Calculated properties

formula  symmetry  case  theory  remark  result
tungsten dioxide (WO<sub>2</sub>)  Fm-3m  -  LDA  -  electronic DOS in a window of about ±0.2 eV centered on the Fermi energy 1.425 states/eV per atom; average band velocity magnitude at E<sub>F</sub> 2.089 10⁵ m/s
Cu<sub>2</sub>Sn<sub>3</sub>  -  slab model of the (0001) surface, ~13 Å thick, outermost Sn replaced by Sb  PBEsol  doubtful  work function φ 4.7 eV
HgZnO2  R-3m  (10-10) surface, 5.5 Å film  r²SCAN  -  ⟨d<sub>NN</sub>⟩ 1.933 Å; film thickness (nucleus to nucleus) 6.112 Å; shortest nearest-neighbor distance 1.836 Å
Pt5In  -  (010) film, about 8 Å thick ({110} on the underlying cubic axes), with Rh for the outermost Pt  HISS  -  theoretical VBM–CBM gap 0.0 eV
LiCd<sub>2</sub>GaSe<sub>3</sub>S  Cm  -  MACE-MPA-0 (machine-learned potential)  -  transverse sound velocity v<sub>t</sub> of the polycrystalline aggregate 1.890 km s⁻¹; θ<sub>D</sub>^el 212.1 K
ordered In<sub>0.625</sub>Ga<sub>0.375</sub>Te<sub>0.125</sub>Se<sub>0.875</sub>  P3m1  -  HISS  -  theoretical largest gap near E<sub>F</sub> 0.992 eV; theoretical energy gap between occupied and unoccupied states 0.992 eV
lanthanum polonide (LaPo)  Fm-3m  neutral V<sub>Po</sub>, 32-atom supercell  r²SCAN  -  average nearest-neighbor outward relaxation at the defect site -0.151 Å; largest atomic shift in the host crystal 0.151 Å
NiBi<sub>2</sub>O<sub>6</sub>  P4<sub>2</sub>/mnm  -  PBEsol  doubtful  magnetic moment 0.1 μB per atom
CsK<sub>2</sub>Br<sub>3</sub>  Immm  (010) surface, slab thickness = 10.3 Å  r2SCAN+D4  -  surface energy σ 0.1 J m⁻²
FeCoPt2  Cm  (010) surface, 8.0 Å film  vdW-DF-cx  doubtful: it includes the strain energy of another functional's geometry  surface energy σ 2.7 J m⁻²
Ta<sub>2</sub>VW<sub>3</sub>  P4/mmm  (110) surface, slab thickness = 6.7 Å  HSE06  -  electronic DOS in a window of about ±0.2 eV centered on the Fermi energy 0.800 states/eV per atom
ordered Hf<sub>0.75</sub>Zr<sub>0.25</sub>S<sub>1.75</sub>Te<sub>0.25</sub>  P3m1  P<sub>S</sub> (site 4 of 7), sublattice concentration 1/28  HSE06+D3(BJ)  -  electronic DOS in a window of about ±0.4 eV centered on the Fermi energy 0.124 states/eV per atom
PdPbF<sub>6</sub>  R-3m  neutral H<sub>i</sub>, 32-atom supercell  HISS  -  theoretical largest gap near E<sub>F</sub> 3.346 eV; theoretical energy gap between occupied and unoccupied states 3.346 eV; net magnetic moment of the simulation cell (spin only) 1 Bohr magnetons; largest local magnetic moment (spin contribution) 0.682 Bohr magnetons
Sc3Zn2Ga  P-3m1  neutral N interstitial, 36-atom cell  HSE06  -  electronic DOS in a window of about ±0.4 eV centered on the Fermi energy 0.469 states/eV per atom
MoRu<sub>2</sub>  -  slab model of the (0001) surface, ~13 Å thick, outermost Ru replaced by Ni  PBEsol  -  theoretical VBM–CBM gap 0.0 eV
rock-salt tin telluride  -  Ti<sub>Sn</sub>, sublattice concentration 1/16  PBEsol  -  net magnetic moment of the simulation cell (spin only) 1.963 Bohr magnetons; largest local magnetic moment (spin contribution) 1.363 Bohr magnetons
CaPdNiP<sub>2</sub>  -  slab model of the (100) surface, ~8 Å thick, outermost Ca replaced by La  vdW-DF2  -  theoretical VBM–CBM gap 0.0 eV
ordered Cs<sub>0.5</sub>Rb<sub>0.5</sub>NaS  P4mm  neutral V<sub>S</sub> (site 1 of 2), 48-atom supercell  PBEsol  -  theoretical largest gap near E<sub>F</sub> 1.695 eV; theoretical energy gap between occupied and unoccupied states 0.959 eV
FrCu<sub>3</sub>S<sub>2</sub>  P-3m1  neutral O<sub>i</sub>, 36-atom supercell  r²SCAN  doubtful: the moment doesn't fit the electron count, so bands are partly filled on this k-mesh  theoretical largest gap near E<sub>F</sub> 1.492 eV; theoretical energy gap between occupied and unoccupied states 0.000 eV
TiNiSi<sub>4</sub>  C2/m  neutral Ni<sub>Ti</sub>, 36-atom supercell  rev-vdW-DF2  -  electronic DOS in a window of about ±0.4 eV centered on the Fermi energy 0.378 states/eV per atom
CsSrF3  Pm-3m  S substituting for F, 1 in 21  r²SCAN  -  ΔE<sub>sub</sub> 5.4 eV
LaCu<sub>5</sub>  F-43m  neutral H<sub>i</sub>, La-rich limit, 24-atom supercell  SCAN+rVV10  doubtful: it includes the strain energy of another functional's geometry  defect formation enthalpy ΔH<sub>f</sub> -0.2 eV
Sr2ZrTiO6  C2/m  neutral Ti-on-Sr antisite, 30-atom cell, from the pure elements  HSE06  doubtful: it includes the strain energy of another functional's geometry  defect formation enthalpy ΔH<sub>f</sub> 2.9 eV
CaPtAl  -  slab model of the (100) surface, ~7 Å thick, outermost Al replaced by Si  HISS+SOC  -  theoretical VBM–CBM gap 0.0 eV